{"compound": "monoclinic Cs3AgAu2Sb2", "space_group": "No. 12", "method": "HSE", "mean atomic volume [Å³ per atom]": 39}
{"compound": "tetragonal CaMgF4", "space_group": "No. 88", "method": "GGA-PBE", "calculated smallest direct band-gap energy Eg,dir [eV]": 6.92}